{"formula": "Ca2Co2Sn2C", "sg": "C2/m", "xc": "r2SCAN", "magnitude of C_Q(Co) [MHz]": 38.9, "highest Co NQR frequency [MHz]": 8.26, "principal EFG component V_zz at the Sn site [×10²¹ V/m²]": -13.3, "η_Q(Sn)": 0.99, "principal EFG component V_zz at the C site [×10²¹ V/m²]": -3.92, "η_Q(C)": 0.23}
{"formula": "monoclinic C₉H₁₀N₂", "sg": "P2₁, No. 4", "xc": "r2SCAN+rVV10", "electron effective mass m_n* (density of states) [m₀]": 1.5, "conduction-band effective DOS at 300 K [cm^-3]": 4.5e+19, "energy difference between the first and second conduction bands [eV]": 0.60, "hole effective mass [m₀]": 3.8, "hole density-of-states effective mass [m₀]": 4.8, "N_v at 300 K [cm^-3]": 2.7e+20}
{"formula": "trigonal TiCrGeC", "sg": "P3̄m1, No. 164", "xc": "r2SCAN", "mean interband ε″ (800–2500 nm)": 34}
{"formula": "rhombohedral ordered ScTe₀.₅Se₀.₅", "sg": "R3̄m, No. 166", "xc": "r2SCAN", "average volume per atom [A^3/atom]": 22.9}
{"formula": "tetragonal La₂Rh₄SnGe₃", "sg": "P4̄m2, No. 115", "xc": "r2SCAN", "CIELAB lightness": 75, "redness (a*)": 1, "CIE 1976 b* coordinate": 5, "C* value in CIELAB color space": 5}
{"formula": "monoclinic BaLaBS₄", "sg": "P2₁/m, No. 11", "xc": "r2SCAN", "electron effective mass [m₀]": 1.10}
{"formula": "trigonal RbHgAlF₆", "sg": "P312, No. 149", "xc": "r2SCAN", "m_h (∥ ab) [m₀]": 9.9}
{"formula": "tetragonal Sr₅Zn", "sg": "P4/mmm, No. 123", "xc": "r2SCAN", "mean Bader effective charge Q_B of Sr [e]": 0.36, "mean Bader effective charge Q_B of Zn [e]": -1.80}